Simulation summary

Formula, Symmetry, System, Theory, Remark, Result
MgLa4Ag2Zn, R-3m, -0.5% uniaxial strain along [0001], PET-OMat-S (machine-learned potential), -, "energy relative to the unstrained cell 0.139 meV/atom; uniaxial stress, positive in tension -0.318 GPa"
Cr2B, I4/mcm, -1% biaxial strain in the (001) plane, MACE-MPA-0 (machine-learned potential), -, "energy relative to the unstrained cell 3.516 meV/atom; mean in-plane stress, positive in tension -6.019 GPa"
hexagonal-diamond Ge, -, +3% biaxial strain in the (11-20) plane, HSE06, -, "energy relative to the unstrained cell 22.66 meV/atom; mean in-plane stress, positive in tension 4.650 GPa"
Sc2GaAlN4, I-4, +3% uniaxial strain along [110], r2SCAN, -, "energy relative to the unstrained cell 4.332 meV/atom; uniaxial stress, positive in tension 3.526 GPa"
BiSbO2Se, "Cmmm, no. 65", "-2.25% biaxial strain in the (001) plane, other dimensions held", r2SCAN, -, "energy relative to the unstrained cell 13.30 meV/atom; mean in-plane stress, positive in tension -5.373 GPa"
Sr2NaKCl6, "R3, no. 146", "-2.4% biaxial strain in the (10-10) plane, other dimensions held", r2SCAN, -, "energy relative to the unstrained cell 6.680 meV/atom; mean in-plane stress, positive in tension -1.281 GPa"
In5Br4I, "C2/m, no. 12", +3.6% shear strain between [001] and [010], WC, -, energy relative to the unstrained cell 2.175 meV/atom; shear stress 0.550 GPa
Pt2CoSc3, "P4/mmm, no. 123", -0.75% biaxial strain in the (001) plane, CHGNet 0.3.0 (machine-learned potential), -, "energy relative to the unstrained cell 0.032 meV/atom; mean in-plane stress, positive in tension 0.022 GPa"
Nb, -, +5.4% shear strain between [110] and [001], HSE06, "doubtful: the k-mesh, or the interpolation on it, may be too coarse", energy relative to the unstrained cell -2.072 meV/atom; shear stress -0.611 GPa
ZnSe, "R3m, no. 160", +1% biaxial strain in the (0001) plane, Stillinger-Weber (force field), -, "energy relative to the unstrained cell 1.598 meV/atom; mean in-plane stress, positive in tension 1.159 GPa"
β-WSi2, -, -1% uniaxial strain along [0001], LDA, -, "energy relative to the unstrained cell 1.601 meV/atom; uniaxial stress, positive in tension -3.732 GPa"
Hf12Te3S, "P1, no. 1", +3.6% biaxial strain in the (001) plane, CHGNet 0.3.0 (machine-learned potential), -, "energy relative to the unstrained cell 22.13 meV/atom; mean in-plane stress, positive in tension 4.345 GPa"
Al4In2P3Sb3, "P3m1, no. 156", -2% biaxial strain in the (0001) plane, SG4, -, "energy relative to the unstrained cell 7.853 meV/atom; mean in-plane stress, positive in tension -2.485 GPa"
Cu7W6, "R-3m, no. 166", "+3% uniaxial strain along [1-100], other dimensions held", EAM (force field), -, "energy relative to the unstrained cell 13.63 meV/atom; uniaxial stress, positive in tension 10.32 GPa"
LiH2I, P21/m, -0.75% biaxial strain in the (001) plane, r2SCAN+D3(BJ), -, "energy relative to the unstrained cell 0.451 meV/atom; mean in-plane stress, positive in tension -0.295 GPa"
Cu4P3S4, "P-1, no. 2", "-2.4% biaxial strain in the (001) plane, other dimensions held", PBEsol, -, "energy relative to the unstrained cell 8.962 meV/atom; mean in-plane stress, positive in tension -3.350 GPa"